Computed values

crystal & case & functional & remark & result \\
\hline
Hf0.5Zr0.5O2 (polar orthorhombic Pca2₁) doped with Sr on 3.12% of the cation sublattice and charge-balanced by vacancies on 1.56% of O sites & (111) film with ε_xx = ε_yy = +3% in the film plane, one Zr16Hf15SrO63 SQS supercell, homogeneous reversal, former spacer layers carrying the polarization afterwards and former polar layers acting as spacers & HSE06 on r²SCAN+rVV10 geometries & - & calculated band gap (at the transition state) 5.31 eV \\
polar o-ZrO2 co-doped on the cation sublattice with Sr (3.12%) and Nb (6.25%) & fully relaxed Zr29Nb2SrO64 supercell, one special quasi-random structure & DFT (PBEsol) & not checked against measurements & calculated band gap (counting any defect levels) 3.11 eV \\
wz-AlN:Ca,Sn with 4.17% Ca and 4.17% Sn as percentages of all cation sites & unstressed, one Al44Ca2Sn2N48 SQS, +P to −P along the lowest unconstrained path located, 48 f.u. switched & HSE06 on r²SCAN+rVV10 geometries & - & calculated band gap (at the transition state) 4.08 eV \\
tetragonal (P42/nmc) HfO2 with Al on 12.5% of the cation sites, Si on 6.25% of the cation sites and compensating vacancies on 3.12% of the O sites & stress-free, one quasi-random Hf26Al4Si2O62 cell & r²SCAN+rVV10 & not checked against measurements; the tetragonal cell is distorted, and is tetragonal only on average & calculated band gap (counting any defect levels) 4.71 eV \\
rock salt ZnO with Se on 8.33% of the anion sites & stress-free, Zn48O44Se4 cell & HSE06 on r²SCAN+rVV10 geometries & this method missed its lab check & calculated band gap (counting any defect levels) 2.03 eV \\
heterobilayer of PtSSe over SnS2, stacked AbC BaC, with atomic planes S, Pt, Se from the bottom up in the upper layer & site order bottom to top, uppercase = anion, coherently strained layers & rev-vdW-DF2 & not checked against measurements & calculated band gap 0.60 eV \\
Al0.75Sc0.25N in the flat-layer P6_3/mmc-type hexagonal structure (planarity imposed), with Zn on 8.33% and Ti on 8.33% of cation sites & fully relaxed Al28Sc12Ti4Zn4N48 supercell, one special quasi-random structure & HSE06 on r²SCAN+rVV10 geometries & this method missed its lab check & calculated band gap (counting any defect levels) 2.09 eV \\
Hf0.5Zr0.5O2 + 6.25 at.% Li (cation basis), orthorhombic Pbca, antipolar, with 4.69% of O sites empty to balance the dopant charge & fully relaxed Hf15Zr15Li2O61 supercell, one special quasi-random structure & r²SCAN+rVV10 & not checked against measurements & calculated band gap (counting any defect levels) 4.24 eV \\
wurtzite BeO doped with 4.17% Zn on the cation sites & unstressed, one Be46Zn2O48 SQS, +P to −P along the lowest unconstrained path located, 48 f.u. switched & HSE06 on r²SCAN+rVV10 geometries & - & calculated band gap (at the transition state) 8.28 eV \\
wurtzite AlN with Li on 2.08% of the cation sites and Si on 4.17% of the cation sites & stress-free, one quasi-random Al45Si2LiN48 cell & HSE06 on r²SCAN+rVV10 geometries & this method missed its lab check & calculated band gap (counting any defect levels) 4.78 eV \\
Hf0.75Zr0.25O2 (polar orthorhombic Pca2₁) doped with Sr on 3.12% of the cation sublattice and charge-balanced by vacancies on 1.56% of O sites & zero stress, single Hf23Zr8SrO63 SQS cell, homogeneous polarization switching with polar and spacer layers interchanged & HSE06 on r²SCAN+rVV10 geometries & another path to the same state is lower & calculated band gap (at the transition state) 5.22 eV \\
bilayer of α-In2Se3-type Al2Se3 (fourfold side down) on α-In2Se3-type Al2Se3 (fourfold side up) in AcBbA BaAcB stacking & stacking listed bottom to top, anions in uppercase & HSE06 on r²SCAN+rVV10 geometries & not checked against measurements & calculated band gap 2.24 eV \\